First-principles data

At the WC level, Ti2TaC (space group P63/mmc) (at 20 GPa) shows a calculated band gap of 0.00 eV.